We ran r2SCAN on VCoIrAl (F-43m) and found that its incompressibility is 227 GPa.
When Al15Ga4AuLa5 (#107) is calculated with r2SCAN, the incompressibility is 79 GPa.
We ran r2SCAN on LaSbF8 (#11) and found that its incompressibility is 32 GPa.
When LaAg(SO4)2 (P-3m1) is calculated with r2SCAN, the incompressibility is 63 GPa.
When Sn2Rh3Sr (#191) is calculated with r2SCAN, the incompressibility is 120 GPa.
When AlNiCoSc2 (#44) is calculated with r2SCAN, the incompressibility is 121 GPa.
When Co4HoB (#191) is calculated with r2SCAN, the incompressibility is 171 GPa.
When AgPdV3 (#107) is calculated with r2SCAN, the incompressibility is 138 GPa.
We ran r2SCAN on ScZrRhPd (F-43m) and found that its incompressibility is 148 GPa.
When SnZnNbTi (#47) is calculated with r2SCAN, the incompressibility is 134 GPa.
When PdIrGe2 (#26) is calculated with r2SCAN, the incompressibility is 162 GPa.
When NbHf2B2 (#127) is calculated with r2SCAN, the incompressibility is 190 GPa.
We ran r2SCAN on InPd12Zr3 (#123) and found that its incompressibility is 178 GPa.
When InPd3Mg3 (#166) is calculated with r2SCAN, the incompressibility is 93 GPa.
When L10 RhV is calculated with r2SCAN, the incompressibility is 254 GPa.
When Pt7Ba2O18 (#2) is calculated with r2SCAN, the incompressibility is 143 GPa.